r2SCAN-D4/SMD//B3LYP-D4 gives the aqueous reaction of water with the InN model cluster In(OH)<sub>2</sub>(H<sub>2</sub>O)-NHIn(OH)<sub>2</sub>(H<sub>2</sub>O) that breaks the In–N bond (model with 3 extra explicit waters, bond hydrolysis in pure water) (remark: this method missed its lab check; includes the metal's uptake of water; the metal may hold too few waters; forms with a further bridge, which can be much lower, were left out) a Gibbs energy of the reactant complex relative to the separated reactants (25 °C) of -45.3 kJ/mol, a Gibbs energy of the transition state relative to the separated reactants (In-N breaks, 25 °C) of 14.4 kJ/mol and a Gibbs energy of the product complex relative to the separated reactants (25 °C) of -40.5 kJ/mol.
HSE06 on r2SCAN geometries predicts that an O atom (bonded to 1 In, 1 Ga and 1 Zn; 3.33 Å from the defect) at an O vacancy (charge 0; the missing O was bonded to 2 In, 1 Ga and 1 Zn; nearest metals Zn at 1.8 Å, In at 1.8 Å, Ga at 2.3 Å, In at 2.6 Å and Zn at 3.3 Å) in amorphous In-Ga-Zn oxide (In:Ga:Zn = 1:3:6) (remark: such values missed their lab check; a learned potential made the glass; it may ionize in a larger cell) has a quadrupole coupling C_Q of ¹⁷O of 4.77 MHz.
r2SCAN+rVV10 gives the initially clean (10-10) facet of wurtzite-phase ZnO with HF adsorbed to an areal density of 4.5 × 10¹⁴ cm⁻² (surface area of 1.34 nm² per cell) (remark: a rebuilt layer, which a real surface needn't reach) a highest occupied level of the slab (relative to vacuum) of -6.75 eV and a lowest unoccupied level of the slab (relative to vacuum) of -5.42 eV.
PBEsol gives a 6-atom Ag cluster on bare TiC(100) (lowest form found, unreacted with the surface) (remark: the same calculation in r2SCAN+rVV10 missed its lab check) a binding energy per atom against isolated adatoms (positive if bound) of 0.66 eV, an energy to detach one atom as an isolated adatom of 0.91 eV, an energy per atom relative to the bulk metal of 0.62 eV, a binding energy per atom against free atoms (positive if bound) of 2.47 eV, an energy to split into adsorbed clusters of 4 and 2 atoms of 1.28 eV and an energy to split into adsorbed clusters of 3 and 3 atoms of 0.98 eV.